Computed values

At the optB88-vdW level, GeO$_2$Zn [C2/m] (P = 4.5 GPa) shows a theoretical band gap E$_g$ of 1.02 eV. At the PET-MAD-S 1.6 (machine-learned potential) level, GaInS$_3$ [P6$_3$/mmc] shows a c$_{44}$ of 39.82 GPa, a Poisson's ratio (Voigt–Reuss–Hill average) of 0.340, a longitudinal sound velocity v$_l$ (polycrystalline) of 5.196 km s⁻¹, a v$_t$ (polycrystal) of 2.560 km s⁻¹ and an elastic Debye temperature θ$_D$ of 309.3 K. According to DFT (PBEsol), HfNb$_2$O$_9$Pb$_3$ [Cmmm] ((001) in-plane biaxial strain of -2%) has a d$_{max}$ from Pb to its first coordination shell of 2.880 angstrom and a perpendicular strain ε$_⊥$ along the (001) normal of 1.301 %. At the DFT (r2SCAN) level, W2TiRuO8 [P2/m] shows a density of states N(E) averaged over approximately E$_F$ ± 0.4 eV of 0.406 states/eV per atom.